Ir3Pt2B3 (R3m)
functional: LDA
formation energy: -0.17 eV/atom

Pd3Sb (I4/mmm)
functional: r2SCAN, harmonic
lowest optical phonon at Γ (negative if imaginary) by r2SCAN: 66 cm⁻¹
highest phonon at Γ without the LO shift by r2SCAN: 189 cm⁻¹
lowest phonon among the waves that double the cell (negative if imaginary) by r2SCAN: -56 cm⁻¹
most imaginary phonon (negative, or 0 if there is none) by r2SCAN: -56 cm⁻¹
top of the phonon spectrum by r2SCAN: 208 cm⁻¹

Mg3SnP2Te2 (P-4m2)
functional: HSE
calculated least direct gap: 1.54 eV

FeCr2TiO6 (R3)
functional: r²SCAN
shear modulus: 91 GPa
Young's modulus: 239 GPa

NiCo2Mn3O8 (C2/m)
functional: r²SCAN
energy above competing phases: -3 meV/atom

Ca4MnO5 (P2/m)
functional: r2SCAN+U
volume: 13.3 Å³/atom

La3CoN5 (I4/mcm)
functional: r²SCAN
net magnetic moment: 0.11 μB/atom

LiNdO2 (Pmmn)
functional: r²SCAN
remark: 4f moments left out
net magnetic moment: 0.00 μB/atom